Computed values

rearranged form of amorphous SiO2 with OH, recoil ejection of Si(OH) from the surface, kick along the outward normal to the group Si(OH) as a whole, which has 3 Si-O bonds to the surface and whose Si lies 1.69 Å below the highest atom, 1.45 nm² cell at 0 K / r²SCAN+rVV10 on r²SCAN geometries (remark: not checked against measurements; a learned potential made the glass) / energy to remove a neutral Si(OH) fragment to infinity without any relaxation 15.79 eV
initially bare Cu(110), then modified (added Br: 11.2 per nm²), recoil ejection of Br from the surface, kick along the outward normal to the Br atom, which has 2 Br-Cu bonds to the surface and is outermost, 0.72 nm² cell at 0 K / PBEsol on r²SCAN geometries (remark: the same calculation in r2SCAN missed its lab check on differences between elements' cohesive energies) / energy required to fully detach neutral Br without re-optimisation of any atomic positions 3.90 eV
Si(110):H (1 H on each outermost Si), recoil ejection of H from the surface, kick 25° from the outward normal at a random open azimuth to the H atom, which has 1 H-Si bond to the surface and is outermost, 1.25 nm² cell at 0 K / PBEsol on r²SCAN geometries (remark: the same calculation in r2SCAN missed its lab check on differences between elements' cohesive energies) / energy required to fully detach neutral H without re-optimisation of any atomic positions 3.49 eV
clean Al(100) surface after addition of 3.1 F/nm², recoil ejection of F from the surface, kick along the outward normal to the F atom, which has 1 F-Al bond to the surface and is outermost, 1.27 nm² cell at 0 K / r²SCAN (remark: this method missed its lab check on differences between elements' cohesive energies) / energy required to fully detach neutral F without re-optimisation of any atomic positions 7.02 eV